At the PBEsol level, Zr2AgZn6 [P6/mmm, No. 191] shows an electrical resistivity at 300 K of 29 uOhm cm.
At the r2SCAN level, HfTaNb [Imma, No. 74] (using the HfTaW cell parameters) (remark: doubtful) shows an electrical resistivity at 300 K of 110 uOhm cm.
At the PBEsol level, Ti6PtAs2 [P-62m, No. 189] shows an electrical resistivity at 300 K of 50 uOhm cm.
According to r2SCAN, CaAg3Al2 [Cmmm, No. 65] has an electrical resistivity at 300 K of 12 uOhm cm.